Computed values

Formula & Case & Functional & Remark & Result \\
\hline
InGaZnO$_{4}$ in the amorphous state & O atom (bonded to 2 In, 1 Ga and 1 Zn at 1.95 to 2.27 Å), defect-free, melt-quenched sample 6 & r2SCAN & such values missed their lab check; a learned potential made the glass & ¹⁷O quadrupolar coupling constant C_Q 1.52 MHz; asymmetry parameter η of the electric field gradient tensor 0.50 \\
wurtzite-structure GaN with 50% of its cation sites occupied by Sc & (0001) growth plane, +1% biaxial strain, disorder represented by a single quasi-random Ga$_{24}$Sc$_{24}$N$_{48}$ supercell & r2SCAN+rVV10 & - & mean Born effective charge of Ga, ⊥ c 2.78 e; mean Z*$_{zz}$ of Ga (z ∥ c) 2.88 e; mean Born effective charge of Sc, ⊥ c 3.06 e; mean Z*$_{zz}$ of Sc (z ∥ c) 3.39 e; mean Born effective charge of N, ⊥ c -2.92 e; mean Z*$_{zz}$ of N (z ∥ c) -3.14 e \\
clean (110) facet of Mo & reaction InMe3 → InMe2* + Me* (InMe3 = trimethylindium) at a full inhibitor layer of aniline (bound by aniline → C6H6N* + ½ H2; 2.6 per nm²), less one molecule per cell,, cell footprint 1.54 nm² & optB88-vdW//r2SCAN+rVV10 & not checked against measurements; other bonds change too & energy change of reaction from isolated reactants to adsorbed products -3.11 eV \\
Ti(NH)F(ads) → TiNF(ads) + H(ads) on TiN(100) with mixed N/Ti termination & - & harmonic transition-state theory on RPBE//rev-vdW-DF2 & the barrier may be too low, as DFT didn't follow the whole path & 200 °C forward rate constant, log10(k/s⁻¹) 2.7; 300 °C forward rate constant, log10(k/s⁻¹) 4.5; 400 °C forward rate constant, log10(k/s⁻¹) 5.7; log10 of the reverse reaction rate per site in s⁻¹ at unit coverages and 300 °C 12.1 \\
bare Cu(111) & C atom (bonded to 2 O and C) of intact adsorbed acetic acid, coverage 1.14 per nm² & PBEsol ΔSCF on r2SCAN+rVV10 geometries & not checked against measurements & C 1s core-level shift (CLS) referenced to C with 2 O and one C as neighbors in the free AcOH molecule, with the surface's pre-adsorption work function added -2.50 eV \\
amorphous 2:1:1 indium-gallium-zinc oxide & O atom (bonded to 3 In and 1 Ga; 2.62 Å from the defect) at interstitial H (charge +1; as a hydroxyl; nearest metals Zn at 2.2 Å, Ga at 2.4 Å, Zn at 2.4 Å, In at 2.6 Å and In at 2.8 Å) & r2SCAN & such values missed their lab check; a learned potential made the glass & ¹⁷O quadrupolar coupling constant C_Q -2.08 MHz; asymmetry parameter η of the electric field gradient tensor 0.67 \\
Ru(0001) slab with an ordered (2×2) overlayer of O adatoms in threefold hcp positions (¼ monolayer) & Br atom (bonded to 3 Ru of the surface) of adsorbed atomic Br, surface coverage 0.99 nm⁻² & RPBE ΔSCF on r2SCAN+rVV10 geometries & not checked against measurements & chemical shift of the bromine 3d5/2 binding energy relative to bromine bonded to hydrogen in HBr vapour, corrected by adding the work function of the adsorbate-free surface -3.12 eV \\
CH$_{3}$ + O → CH$_{2}$ + OH reaction with all species adsorbed on Ni(111) & - & RPBE//rev-vdW-DF2 & - & activation energy E$_{a}$ (reference: reactants adsorbed separately) 1.34 eV \\
bare Pt(111) & one impact of a neutral 6.8 eV Xe atom, incident at 45° from the normal, on a line that passes 1.63 Å from Pt at the top and 1.95 Å from Pt at the top, slab at 0 K, depths below the host's highest atom, negative above it & r2SCAN molecular dynamics & one trajectory, not a mean & substrate kinetic energy E$_{k}$ at 1.3 fs 0.00 eV; substrate kinetic energy E$_{k}$ at 24 fs 0.00 eV; substrate kinetic energy E$_{k}$ at 44.4 fs 0.00 eV; substrate kinetic energy E$_{k}$ at 64.8 fs 0.00 eV; substrate kinetic energy E$_{k}$ at 85.5 fs 0.01 eV; substrate kinetic energy E$_{k}$ at 107.2 fs 0.07 eV \\
gaseous Zn(NEtMe)⁺ & cation of: (ethylmethylamido)zinc & ωB97M-V//ωB97X-D3(BJ) & the ion is at best metastable & ground state multiplicity M 3 \\
clean rutile SnO$_{2}$(110) surface & reaction Sn(OCH3)* + CH3OH(g) → Sn(OCH3)2* + H* (on O) at a top Sn atom (originally bonded to 5 O), simulation cell with a 1.29 nm² cross-section parallel to the surface & rev-vdW-DF2//r2SCAN+rVV10 & not checked against measurements; a state may be metastable; sensitive to the slab's thickness & reaction energy ΔE for taking up the ligand -0.12 eV \\
freestanding (011)-oriented HfO$_{2}$ thin film 4 cation layers thick, cut from the ferroelectric orthorhombic Pca2_1 phase & bulk polarization along c, 1×2 supercell, transfer of 1 O²⁻ per 74 Å² cell to the positive termination from the negative one, polarity assigned as cleaved & one-shot HSE06 on r2SCAN+rVV10 orbitals and geometries & not checked against measurements; the film left that phase as it relaxed, and what it became depends on the search; the k-mesh can miss a band edge & IP of the P+ surface 7.37 eV; ionisation potential at the negatively polarised face 6.56 eV; electron affinity χ of the positively poled surface 2.34 eV; E$_{vac}$ − E$_{CBM}$ at the negative polar face 1.54 eV; theoretical bandgap energy (counting any surface states) 5.02 eV \\